Computed values

[rev-vdW-DF2] bilayer PtSe2 in antiparallel alignment as it slides from the AbC AcB to the AbC BaC configuration, at +2% biaxial strain, sites lettered from the bottom, anions in capitals (remark: the same calculation in r2SCAN+rVV10 missed its lab check; sensitive to the choice of valence shells): shear domain wall thickness in the FK model = 2.71 nm
[rev-vdW-DF2] parallel bilayer MoSe2 on the sliding pathway with initial state AbA BcB and final state AbA CaC, at +1% biaxial strain, sites lettered from the bottom, anions in capitals (remark: the same calculation in r2SCAN+rVV10 missed its lab check; sensitive to the choice of valence shells): shear domain wall thickness in the FK model = 3.56 nm
[rev-vdW-DF2] bilayer PtS2 in antiparallel alignment as it slides from the AbC AcB to the AbC BaC configuration, at -4% biaxial strain, sites lettered from the bottom, anions in capitals (remark: the same calculation in r2SCAN+rVV10 missed its lab check; sensitive to the choice of valence shells): shear domain wall thickness in the FK model = 3.08 nm
[r2SCAN+rVV10] parallel bilayer WS2 on the sliding pathway with initial state AbA BcB and final state AbA CaC, at -2% biaxial strain, sites lettered from the bottom, anions in capitals (remark: this method missed its lab check): shear domain wall thickness in the FK model = 4.89 nm
[optB86b-vdW] bilayer SnS2 in antiparallel alignment as it slides from the AbC AcB to the AbC BaC configuration, at -4% biaxial strain, sites lettered from the bottom, anions in capitals (remark: the same calculation in r2SCAN+rVV10 missed its lab check; sensitive to the choice of valence shells): shear domain wall thickness in the FK model = 4.11 nm
[DFT (LDA)] bilayer H-MoTe2 at 0° twist with one layer sliding from the AbA BcB to the AbA CaC configuration, under a vertical pressure of 1 GPa, sites lettered from the bottom, anions in capitals (remark: the same calculation in r2SCAN+rVV10 missed its lab check): shear domain wall thickness in the FK model = 2.56 nm
[optB86b-vdW] parallel-stacked bilayer BN sliding from the Ab Bc to the Ab Ca configuration, under a vertical pressure of 4 GPa, sites lettered from the bottom, anions in capitals (remark: the same calculation in r2SCAN+rVV10 missed its lab check; sensitive to the choice of valence shells): shear domain wall thickness in the FK model = 4.67 nm
[DFT (LDA)] parallel InSe homobilayer undergoing a sliding-induced stacking transition from AbbA BccB to AbbA CaaC, at -1% biaxial strain, sites lettered from the bottom, anions in capitals (remark: the same calculation in r2SCAN+rVV10 missed its lab check): shear domain wall thickness in the FK model = 3.40 nm